DFT results

Compound	Space group	Case	Method	Remark	Result
MoFe	R3̄m	-	r2SCAN	-	largest atomic moment 2.71 μB; magnetisation 0.00 T; size of the spin polarisation at Fermi level 0.00 %; lead of parallel spins over the best other order -37 meV per magnetic atom
Fe3Al2	I41/amd	-	revTPSS	the magnetic order is undecided	largest atomic moment 2.38 μB; magnetisation 1.00 T; size of the spin polarisation at Fermi level 52 %
ordered MgAl₂Zr₀.₅Ti₀.₅N₄	P1	-	r2SCAN	-	density 3.62 g/cm³; energy above competing phases 92 meV/atom; cohesive energy 5.67 eV/atom
NiSnO₃	Cmcm	-	r2SCAN+U	-	volume 10.8 Å³/atom
MnZrF₈	C2	-	r2SCAN+U	the magnetic order is undecided	magnetic moment 0.30 μB/atom
Hf₃O₅	I4̄m2	-	r2SCAN	-	volume 11.9 Å³/atom
CaCd₂Cl₆	P3̄1m	-	r2SCAN	without LO-TO splitting	highest zone-center phonon 257 cm-1
NbPdZn₂	Fm3̄m	-	r2SCAN	-	formation energy -0.14 eV/atom
MnTi₂O₆	P4₂/mnm	-	HSE06	-	Young's modulus in HSE06 331 GPa; shear modulus in HSE06 130 GPa; bulk modulus in HSE06 246 GPa; Young's modulus over density 72.0 GPa cm³/g
Mn₂Be	I4/mcm	-	r2SCAN	-	bulk modulus 93 GPa
Cu₂Co₃O₄	Pc	-	r2SCAN+U	-	volume 11.9 Å³/atom
(011̄5) K₂Cu₃Ni₂F₁₅ surface	R3̄m	-	r2SCAN+U	-	surface energy 0.52 J/m2
Ta3Co5B2	P4/mbm	double counting: fixed, bands: pbesol, kelvin: 600	PBEsol+DMFT at 600 K with a fixed double counting	-	magnetic ions' share of the states at the poorer edge of the gap by DMFT, taken as 0 if there is no gap or a wide band sets it 0.00 %
CuMgAlTe3	Cc	-	r2SCAN+rVV10	-	density 4.73 g/cm³; energy above competing phases 29 meV/atom
ScSn₃Bi₅	P3m1	-	r2SCAN+rVV10	-	formation energy -0.16 eV/atom
Ba₂MoN₂	R3̄	-	r2SCAN+rVV10	-	formation energy -0.75 eV/atom
MgZn₂GaN₃	P6₃mc	-	r2SCAN	-	volume 11.7 Å³/atom
Y₂Fe₃RhGe₄	P4̄m2	-	r2SCAN	-	volume 17.0 Å³/atom
Ca2MgO3	P21/m	-	r2SCAN	-	volume 12.3 Å³/atom
SrCo₂GeO₆	P2₁/c	-	r2SCAN+U	-	magnetic moment 0.00 μB/atom
(110) AgCuAl₂S₄ surface	Pc	-	r2SCAN	may be polar	surface energy 0.64 J/m2
Fe₅Ta₃O₁₅	C2/c	-	r2SCAN	-	volume 12.2 Å³/atom
Cs3Mn3InAsF9	C222	-	HSE06	-	calculated band gap 2.72 eV
Y₂NbO₅	P1̄	-	r2SCAN	-	formation energy -3.22 eV/atom